Calculated properties

| Formula | Symmetry | Theory | Formation enthalpy [eV/atom] |
|---|---|---|---|
| Zn4B6O13 | I-43m | r²SCAN+rVV10 | -2.35 |
| Sn32GeS7F48 | R3, #146 | optB86b-vdW | -1.96 |